formula & space group & method & result & measured \\
\hline
K$_{2}$MnTiSe$_{4}$ & I$\bar{4}$ & DFT (r2SCAN) & density 3.35 g/cm³; cohesive energy 3.75 eV/atom & - \\
Th$_{2}$NbVS$_{6}$ & P2$_{1}$/c & DFT (r2SCAN) & density 6.37 g/cm³; cohesive energy 5.89 eV/atom; states at Fermi level 0.026 per eV per atom & - \\
ThAuSi & P63/mmc & DFT (r2SCAN) & density 11.36 g/cm³; energy above competing phases -25 meV/atom; cohesive energy 5.50 eV/atom; states at Fermi level 0.69 per eV per atom & - \\
BaSrMn$_{2}$P$_{4}$ & Amm2 & DFT (r2SCAN) & density 4.17 g/cm³; cohesive energy 3.95 eV/atom & - \\
KSb(PO$_{4}$)$_{2}$ & C2/m & DFT (r2SCAN) & density 3.43 g/cm³; cohesive energy 4.91 eV/atom & - \\
Y$_{3}$CrO$_{6}$ & R$\bar{3}$ & r2SCAN+U & density 5.12 g/cm³; energy above competing phases 30 meV/atom & - \\
RbBaGaBi$_{2}$ & Cmc2$_{1}$ & DFT (r2SCAN) & density 5.75 g/cm³; energy above competing phases 24 meV/atom; cohesive energy 2.68 eV/atom; states at Fermi level 0.06 per eV per atom & - \\
Li$_{4}$BaTe$_{3}$ & P4/mmm & DFT (r2SCAN) & density 4.27 g/cm³; energy above competing phases 31 meV/atom; cohesive energy 3.29 eV/atom & - \\
Ag$_{2}$CdO$_{2}$ & P4$_{1}$2$_{1}$2 & DFT (r2SCAN) & density 7.37 g/cm³; energy above competing phases 20 meV/atom; cohesive energy 3.07 eV/atom & - \\
Nd$_{3}$CoNi$_{2}$Ga$_{3}$ & P$\bar{6}$2m & DFT-PBE & density 7.83 g/cm³; states at Fermi level 0.77 per eV per atom & - \\
WMoF6 & P31c & DFT (r2SCAN) & density 5.84 g/cm³; energy above competing phases 213 meV/atom; cohesive energy 4.71 eV/atom & - \\
La2CCl2 & P-3m1 & r2SCAN+D4 & density 4.54 g/cm³ & - \\
MgMnTe$_{2}$ & P$\bar{4}$m2 & r2SCAN+rVV10 & density 4.32 g/cm³; energy above competing phases 13 meV/atom; cohesive energy 3.35 eV/atom & - \\
GaAlN$_{2}$ & P3m1 & r2SCAN+rVV10 & density 4.77 g/cm³; energy above competing phases 8 meV/atom; cohesive energy 5.28 eV/atom & - \\
Ho$_{2}$Ni$_{3}$Ge & R$\bar{3}$m & DFT (r2SCAN) & density 10.31 g/cm³; energy above competing phases 90 meV/atom; states at Fermi level 0.52 per eV per atom & - \\
SrBe$_{2}$N$_{2}$ & I4/mcm & DFT (r2SCAN) & density 3.75 g/cm³; energy above competing phases -122 meV/atom; cohesive energy 5.02 eV/atom & - \\
RbSnBr3 & Cmcm & r2SCAN+rVV10 & density 4.29 g/cm³; energy above competing phases 18 meV/atom; cohesive energy 3.06 eV/atom & - \\
RbCuFeF$_{7}$ & P4mm & DFT (r2SCAN) & density 3.83 g/cm³; cohesive energy 3.90 eV/atom & - \\
KCaGeS$_{3}$ & Cm & DFT (r2SCAN) & density 2.58 g/cm³; energy above competing phases 10 meV/atom; cohesive energy 4.03 eV/atom & - \\
AuPS$_{4}$ & C2/c & DFT (r2SCAN) & density 3.47 g/cm³; cohesive energy 3.32 eV/atom & - \\
Rb$_{3}$Co$_{4}$F$_{12}$ & P4/mmm & DFT (r2SCAN) & density 4.52 g/cm³; energy above competing phases 36 meV/atom; cohesive energy 4.17 eV/atom & - \\
CeSi & P4/mmm & DFT (r2SCAN) & density 6.09 g/cm³; cohesive energy 4.83 eV/atom; states at Fermi level 0.885 per eV per atom & CeSi (Pnma): density 5.67 g/cm³ (X-ray density) \\
KYPb & Pnma & DFT (r2SCAN) & density 5.14 g/cm³; energy above competing phases 88 meV/atom; cohesive energy 3.02 eV/atom & - \\
Mn$_{3}$Co$_{4}$Rh$_{2}$Ge$_{3}$ & P$\bar{3}$m1 & DFT (r2SCAN) & density 9.22 g/cm³; energy above competing phases 13 meV/atom; cohesive energy 4.62 eV/atom; states at Fermi level 0.30 per eV per atom & - \\
RbAu(IO$_{3}$)$_{4}$ & C2 & DFT-PBE & density 4.89 g/cm³; energy above competing phases -15 meV/atom; cohesive energy 3.01 eV/atom & - \\
V$_{4}$Os$_{2}$BeSi & Pm & DFT (r2SCAN) & density 10.31 g/cm³; energy above competing phases 33 meV/atom; cohesive energy 5.88 eV/atom; states at Fermi level 0.52 per eV per atom & - \\
Pb2PoBr2 & R-3m & rev-vdW-DF2 & density 7.21 g/cm³; energy above competing phases 44 meV/atom & - \\
AgMnTe$_{2}$ & I$\bar{4}$2d & DFT-PBE & density 5.63 g/cm³; energy above competing phases 88 meV/atom; cohesive energy 2.88 eV/atom; states at Fermi level 0.43 per eV per atom & - \\
aragonite-type LaBO$_{3}$ & - & DFT-PBE & density 5.03 g/cm³; energy above competing phases 58 meV/atom; cohesive energy 7.00 eV/atom & LaBO3 (high-temperature monoclinic, P21/m): density 5.12 g/cm³ (X-ray density) \\
K$_{2}$NiBr$_{6}$ & C2/m & r2SCAN+rVV10 & density 3.51 g/cm³; energy above competing phases 62 meV/atom; cohesive energy 2.81 eV/atom & - \\
Ba2ZnUO6 & Fm-3m & DFT (r2SCAN) & density 7.56 g/cm³; energy above competing phases 5 meV/atom; cohesive energy 5.83 eV/atom & - \\
W$_{2}$I$_{3}$Cl$_{3}$ & P$\bar{6}$2m & r2SCAN+U+rVV10 & density 5.25 g/cm³; energy above competing phases 55 meV/atom & - \\